Simulation summary

| Crystal | Symmetry | Case | Theory | Result |
|---|---|---|---|---|
| Y2CoNiSe6 | R-3 | - | HISS+SOC | calculated E_gap 0.00 eV |
| Ga4N3As | P3m1 | +1.5% equibiaxial strain in (10-10) | GFN1-xTB (tight binding) | E(ε) − E(0) 3.263 meV/atom; mean in-plane stress σ_∥ (positive = tensile) 2.192 GPa |